DFT results

| compound | space group | system | theory | DOS within ~0.4 eV of EF [states/eV per atom] |
|---|---|---|---|---|
| Sc5SbTe5 | P-1 | neutral Te vacancy (site 2 of 3), 33-atom cell | r2SCAN+SOC | 0.475 |
| Ti₃Ag₂ | I4/mmm | - | PBEsol | 1.120 |
| TaWCN | P-6m2 | neutral N vacancy, 32-atom cell | HSE06 | 0.230 |
| Ca₂Rh₃P | R3̄m | v_P×, 24-atom cell | OFR2 | 0.523 |